DFT results

Q: What does r2SCAN meta-GGA give for hexagonal HfCu$_2$ [#191]?
A: The CIE L* is 83, the colour parameter a* is -1, the color parameter b* is 11 and the chroma C* is 11.

Task: estimate the r2SCAN meta-GGA result for cubic Y$_4$AuGa$_{12}$ [#229].
Answer: CIE L* 86, colour parameter a* -1, color parameter b* 0.00 and chroma C* 1